{"formula": "Na2BSO4F3", "sg": "P-1", "case": "magnesium at the sodium position (next to 3 F and 3 O), substitution level 1/8", "xc": "optPBE-vdW", "remark": "doubtful: it includes the strain energy of another functional's geometry", "substitutional energy [eV]": 2.68}
{"formula": "In7Sn3", "sg": "P63mc", "case": "Hg substituting for In (6-fold site), 1 in 28", "xc": "HSE", "substitutional energy [eV]": -0.07}
{"formula": "Sc2C", "sg": "P-3m1", "case": "lanthanum at the scandium position, substitution level 1/18", "xc": "DFT-LDA", "remark": "doubtful: it includes the strain energy of another functional's geometry", "substitutional energy [eV]": 0.95}
{"formula": "cubic antiperovskite Ba3SnO", "case": "sulfur at the tin position, substitution level 1/7", "xc": "PET-OMat-S (machine-learned potential)", "substitutional energy [eV]": -0.70}
{"formula": "PdAgZn2", "sg": "P4/mmm", "case": "gold at the palladium position, substitution level 1/8", "xc": "GGA-PBEsol", "substitutional energy [eV]": 0.73}
{"formula": "BaCaIr2N2", "sg": "P-4m2", "case": "sodium at the calcium position, substitution level 1/4", "xc": "r²SCAN", "remark": "doubtful", "substitutional energy [eV]": 2.48}
{"formula": "Pt11Al5", "sg": "P2/m", "case": "iridium at the platinum position (site 1 of 7), substitution level 1/22", "xc": "HSE", "remark": "doubtful: it includes the strain energy of another functional's geometry", "substitutional energy [eV]": 0.76}
{"formula": "ScPt6Al", "sg": "P4/mmm", "case": "silver at the platinum position (next to 4 Al and 8 Pt), substitution level 1/24", "xc": "SOGGA", "substitutional energy [eV]": 0.71}
{"formula": "HoCoIn5", "sg": "P4/mmm", "case": "nickel at the cobalt position, substitution level 1/4", "xc": "SevenNet-l3i5 (machine-learned potential)", "substitutional energy [eV]": -0.24}
{"formula": "CsKPdH4", "sg": "I-4m2", "case": "Sr substituting for Cs, 1 in 4", "xc": "GGA-PBEsol", "substitutional energy [eV]": -0.78}
{"formula": "La8SnBi4Te3", "sg": "R-3m", "case": "indium at the bismuth position (site 1 of 2), substitution level 1/8", "xc": "GGA-PBEsol", "substitutional energy [eV]": 1.57}
{"formula": "Zr6Bi2As", "sg": "P31m", "case": "Hf substituting for Zr (11-fold site), 1 in 18", "xc": "DFT-LDA", "remark": "doubtful: it includes the strain energy of another functional's geometry", "substitutional energy [eV]": 0.48}
{"formula": "NiTeO2", "sg": "R-3m", "case": "nitrogen at the oxygen position, substitution level 1/16", "xc": "GGA-PBEsol", "remark": "doubtful", "substitutional energy [eV]": 2.57}
{"formula": "Mg2Cd3S5", "sg": "R3m", "case": "silver at the magnesium position (site 1 of 2), substitution level 1/8", "xc": "MACE-MPA-0 (machine-learned potential)", "substitutional energy [eV]": 2.91}
{"formula": "Zr6PdBi2", "sg": "P31m", "case": "tin at the bismuth position, substitution level 1/6", "xc": "SevenNet-l3i5 (machine-learned potential)", "substitutional energy [eV]": -0.42}
{"formula": "HfNb2Se6", "case": "antimony at the niobium position in a sheet, substitution level 1/6", "xc": "PET-OMat-S (machine-learned potential)", "substitutional energy [eV]": 2.04}
{"formula": "Zr2TiSn", "sg": "P4/mmm", "case": "hafnium at the zirconium position, substitution level 1/16", "xc": "PET-OMAD-S (machine-learned potential)", "substitutional energy [eV]": 0.19}
{"formula": "1T-HfTe2", "sg": "P-3m1", "case": "Se substituting for Te, 1 in 18", "xc": "rev-vdW-DF2", "substitutional energy [eV]": -0.74}
{"formula": "WOCl4", "sg": "I4", "case": "vanadium at the tungsten position, substitution level 1/5", "xc": "SCAN", "remark": "doubtful: it includes the strain energy of another functional's geometry", "substitutional energy [eV]": 0.81}
{"formula": "pyrite-type SiN2", "case": "boron at the nitrogen position, substitution level 1/16", "xc": "AM05", "remark": "doubtful: it includes the strain energy of another functional's geometry", "substitutional energy [eV]": 4.13}
{"formula": "alpha-NiMoO4", "case": "hydrogen at the oxygen position (site 5 of 5), substitution level 1/16", "xc": "HSE", "substitutional energy [eV]": 3.41}
{"formula": "Sr2AgAuO4", "sg": "C2/m", "case": "calcium at the strontium position, substitution level 1/6", "xc": "DFT-LDA", "remark": "doubtful: it includes the strain energy of another functional's geometry", "substitutional energy [eV]": -0.20}
{"formula": "Mg2CrMn3S8", "sg": "R-3m", "case": "phosphorus at the sulfur position (next to 1 Mg and 3 Mn), substitution level 1/16", "xc": "HSE", "remark": "doubtful: it includes the strain energy of another functional's geometry", "substitutional energy [eV]": 1.38}
{"formula": "CsK2Br3", "sg": "P-3m1", "case": "sulfur at the bromine position (next to 6 K), substitution level 1/12", "xc": "r2SCAN+rVV10", "substitutional energy [eV]": 3.11}